{"compound": "ZrO₂(1̄11) (monoclinic, hydroxylated, bridging OH at 4.5 nm⁻²)", "system": "surface Zr atom (bonded to 7 O; 1.6 Å below the adsorbate-free surface's top heavy atom) beside intact adsorbed acetone, coverage 0.75 per nm²", "method": "PBEsol ΔSCF on r²SCAN+rVV10 geometries", "remark": "its lab check passed, but had no case like this; its calibration, in a metal, may not carry over; a bond of the surface opens; less sure for a transition metal in a compound", "Zr 3d5/2 binding energy (referenced to the vacuum level of the adsorbate-free surface, calibrated to one measured line) [eV]": 185.55}
{"compound": "α-quartz silicon(IV) oxide", "space_group": "P3₂21", "system": "nearest-neighbor Cuᵢ–Ga_{Si} pair, charge -1, spin 1/2, about C1 symmetry, nucleus: Cu with 2 O at 1.96 to 2.29 Å and 1 Si at 2.34 Å, part of the defect and with the most spin", "method": "DFT-HSE06", "remark": "not checked against measurements; this charge is never the stable one", "CQ(⁶³Cu) [MHz]": 42.0, "nuclear quadrupole coupling asymmetry η": 0.45}
{"compound": "interstitial H near the interfaces of ZrO₂ over SiO₂ on Si(001)", "system": "2.4 Å into the amorphous ZrO2 from interface 2, the first interface of SiO2 with ZrO2, bonded to 1 O at charge +1, bonded to 2 Zr at charge -1", "method": "HISS", "remark": "one site in one model; a metastable level in HSE06; the H stays a proton, with its electrons on the stack's own atoms; the same calculation in HSE06 missed its lab check", "0/-1 trap level above the silicon valence band edge [eV]": 0.33}
{"compound": "α-quartz GeO2", "space_group": "P3121", "system": "F on O's site next to interstitial H, charge +1, spin 1/2, about C1 symmetry, nucleus: O with 2 Ge at 1.77 to 1.78 Å, 2.42 Å from the atom with the most spin", "method": "r²SCAN on HSE06 geometries", "remark": "this charge is never the stable one; in a test radical the isotropic part was over 25% off the all-electron value", "¹⁷O A_iso [MHz]": -171, "electron–nuclear dipolar coupling constant T for ¹⁷O (A∥ = A_iso + 2T) [MHz]": -14.1}
{"compound": "CH₃OH* → CH₃* + OH* on PF₃-precovered Ru(0001) (2.9 PF₃/nm²)", "system": "1.02 nm² cell", "method": "harmonic transition-state theory on rev-vdW-DF2", "remark": "this method missed its lab check on clean surfaces' barriers; the program warned about an electronic state", "decadic logarithm of the forward rate coefficient in s⁻¹ at 200 °C": -3.2, "decadic logarithm of the forward rate coefficient in s⁻¹ at 300 °C": -0.3, "decadic logarithm of the forward rate coefficient in s⁻¹ at 400 °C": 1.8, "log10(k_rev/s⁻¹) at 300 °C, per site at unit coverages": -8.0, "log10 of the reactive uptake coefficient at 300 °C, excluding site blocking by the layer": -8.9}
{"compound": "monoclinic hafnium(IV) oxide", "space_group": "P2₁/c", "system": "nearest-neighbor v_{O}–Si_{Hf} pair, on the O site with 3 Hf neighbours at a mean 2.08 Å, net spin 0 μB at charge 0 and 1 μB at charge -1", "method": "DFT-r2SCAN", "remark": "one vibration describes it poorly; the host also self-traps holes; from an extrapolated curve; such barriers missed their lab check, and real ones can be far lower", "Marcus hole-capture barrier, q = -1 [eV]": 1.20}
{"compound": "nickel monoaluminide", "space_group": "Pm3̄m", "system": "La diffusing by the vacancy mechanism, on Ni's site, paired with a vacancy of Ni", "method": "PBEsol on r²SCAN geometries", "remark": "not checked against measurements; activation energies built on it missed their lab check", "migration barrier in all three dimensions [eV]": 2.42, "highest saddle-point energy for solute jumps, relative to the most stable solute–vacancy pair [eV]": 2.42}
{"compound": "F/NH-terminated β-Si₃N₄(0001) (6.0 F/nm², 6.0 NH/nm²) after adsorption of 5.3 HF/nm²", "system": "1.50 nm² cell", "method": "r²SCAN+rVV10", "remark": "a rebuilt layer, which a real surface needn't reach", "mean Bader charge before the modification, lifted surface Si bonded to 2 F of the added atoms [e]": 3.27, "average Bader atomic charge after the modification, for lifted surface Si bonded to 2 of the added F [e]": 3.34, "avg. Si–N backbond length, pre-modification (only bonds left intact, raised surface Si with 2 added F attached) [Å]": 1.714, "⟨d(Si–N)⟩ after modification (unbroken back bonds, lifted surface Si bound to 2 added F) [Å]": 1.688}
{"compound": "oxygen vacancy (V_O) in amorphous indium hafnium zinc oxide with In:Hf:Zn = 3:1:2", "method": "DFT-r2SCAN", "remark": "a learned potential made the glass; not checked against measurements", "site-to-site standard deviation of the minimum single-hop vacancy migration barrier, q = +2 [eV]": 0.25}
{"compound": "TiSi", "space_group": "Pnma", "system": "Pd on Ti's site", "method": "RPBE on r²SCAN geometries", "remark": "not checked against measurements", "defect formation energy of dissolved Pd, chemical potentials fixed by bulk Pd and bulk Ti [eV]": 1.73}
{"compound": "the aqueous cleavage of the Si-O bond of Si(OH)3-OH by water (helped by HF)", "system": "3 further explicit waters, etchant at 1 mol/L, associative path", "method": "LC-ωPBE-D3(BJ)/SMD//B3LYP-D4", "remark": "this method missed its lab check; the change with temperature is unreliable", "lg(k/s⁻¹) per bond from Eyring theory at 80 °C and c(etchant) = 1 mol/L": -1.0}
{"compound": "pristine palladium (111) substrate", "system": "C atom (bonded to O and 2 C, and to Pd of the surface; C-O 1.34 Å, C-C 1.43 to 1.49 Å, C-surface Pd 2.23 Å) of intact adsorbed acetylacetone (enol), coverage 0.95 per nm²", "method": "PBEsol ΔSCF on r²SCAN+rVV10 geometries", "remark": "not checked against measurements", "core-level C 1s binding-energy shift (relative to C bonded to O and 2 C in gaseous Hacac, 1.31, 1.38 and 1.49 Å from its heavy neighbours, after adding the adsorbate-free surface's work function) [eV]": -1.59}